First-principles data

Calculations on Hg2Cd2SeSTe2 (space group Pmm2) (+1% biaxial strain in the (001) plane) with B3LYP yield a theoretical Eg^dir of 0.975 eV.